[r²SCAN] trigonal RbLiBeF4 (#159): electronic permittivity by r2SCAN = 1.84
[r²SCAN] tetragonal RbCdCl3 (#123): electronic permittivity by r2SCAN = 3.11
[r²SCAN] orthorhombic Cs2CuSb (#63): electronic permittivity by r2SCAN = 6.22
[r²SCAN] tetragonal RaAl2Se4 (#97): electronic permittivity by r2SCAN = 4.68
[r²SCAN] gamma-CuCl: electronic permittivity by r2SCAN = 4.50 [measured: electronic permittivity 3.57 (square of refractive index)]
[r²SCAN] monoclinic K3ZnPH2 (#8): electronic permittivity by r2SCAN = 4.20
[r²SCAN] cubic Rb(ClO4)Ne (#216): electronic permittivity by r2SCAN = 2.11
[r²SCAN] orthorhombic TiSi2O6 (#43): electronic permittivity by r2SCAN = 2.45
[r²SCAN] cubic CaLu2O4 (#227): electronic permittivity by r2SCAN = 3.58
[r²SCAN] CsRb3Cl4 (Im-3m): electronic permittivity by r2SCAN = 2.63
[r²SCAN] monoclinic CuTe2Cl (#14): electronic permittivity by r2SCAN = 9.02
[r²SCAN] rhombohedral Ag2Sn2Te3 (#166): electronic permittivity by r2SCAN = 28.30
[r²SCAN] Rb2BaCaBr6 (Fm-3m): electronic permittivity by r2SCAN = 2.64
[r²SCAN] rhombohedral CaHgO2 (#166): electronic permittivity by r2SCAN = 3.92
[r²SCAN] cubic perovskite CsHgF3: electronic permittivity by r2SCAN = 2.96
[r²SCAN] K2CuAlP2 (Ibam): electronic permittivity by r2SCAN = 7.06